hybrid DFT (HSE06) predicts that GeHfO3 (Pm-3m) has a calculated E_g^dir of 2.901 eV.
DFT-LDA gives CoAgAl (F-43m) (remark: not the ground state) a magnetization M of 0.46 μB per atom.